With MACE-MPA-0 (machine-learned potential), we obtain for ZrWN (P3m1) an E_form of -0.67 eV per atom.